Calculated properties

We ran r2SCAN, from the optical spectrum on Ga2AlO4 (Imma, No. 74) and found that its Drude plasma frequency is 2.12 eV.
We ran r2SCAN+rVV10, from the optical spectrum on MnHf4S8 (F-43m) (wavelength: 555, thickness: 200) and found that its Drude plasma frequency is 2.74 eV.
When Li2PdSn (F-43m) is calculated with r2SCAN, from the optical spectrum, the Drude plasma frequency is 7.32 eV.
When Ta5AlGe2 (I4/mcm) (wavelength: 1240, thickness: 10) is calculated with r2SCAN, from the optical spectrum, the Drude plasma frequency is 2.47 eV.
When Ta4Ag7Al29 (P4/mmm, No. 123) is calculated with r2SCAN, from the optical spectrum, the Drude plasma frequency is 4.62 eV.
When HfTa6O12 (Imm2) (wavelength: 555, thickness: 200) is calculated with r2SCAN, from the optical spectrum, the Drude plasma frequency is 1.81 eV.
We ran r2SCAN+rVV10, from the optical spectrum on Si3C (P-4m2, No. 115) and found that its Drude plasma frequency is 1.55 eV.
We ran r2SCAN, from the optical spectrum on TiNiPt2 (P4/mmm, No. 123) (wavelength: 633, thickness: 10) and found that its Drude plasma frequency is 2.59 eV.